- α-cristobalite SiO2(101) with 2.4 trimethylsilyl-capped oxygen atoms and 2.4 OH groups per nm², band of the rock of CH3 bonded to Si (mixed with the bend of OH bonded to Si; antisymmetric Si-C stretch of CH3 bonded to Si; the highest in wavenumber of 3 such; 14 modes per cell), A_cell = 1.6 nm²: DFT (PBEsol) (remark: not checked against measurements; one of several forms of this termination) IR intensity per cell from the dynamic dipole normal to the surface 270 km/mol
- clean Si(111)-2×2 with adatoms, band of the bend of SiH bonded to four Si (2 modes per cell) at the reacting site after the step SiH4(g) → SiH3* + H* (at an adatom and the nearest rest atom (bare Si and bare Si)), A_cell = 1.5 nm²: rev-vdW-DF2 (remark: not checked against measurements; the product may have lower forms) IR intensity per cell from the dynamic dipole normal to the surface 0.1 km/mol
- β-Si3N4(0001) with surface densities of 6.0 nm⁻² for NH2 and 6.0 nm⁻² for NH, band of the C-C stretch of CH bonded to two C and Hf (mixed with the skeletal bend at Hf bonded to five C and three N; the lower in wavenumber of 2 such; one mode per cell) at the reacting site after the step N-H* + HfCp(NMe2)3 → N-Hf(C5H5)(NMe2)2* + HNMe2, A_cell = 1.5 nm²: DFT (PBEsol) (remark: not checked against measurements; the product may have lower forms) IR intensity per cell from the dynamic dipole normal to the surface 0.5 km/mol
- adsorbate-free α-Al2O3(0001), band of the antisymmetric deformation of CH3 bonded to N (mixed with the antisymmetric deformation of CH3 bonded to Si; 4 modes per cell) at the reacting site after the step SiMe3(NMe2) → SiMe3* + NMe2*, A_cell = 1.4 nm²: r2SCAN+rVV10 (remark: not checked against measurements; the product may have lower forms) IR intensity per cell from the dynamic dipole normal to the surface 7.7 km/mol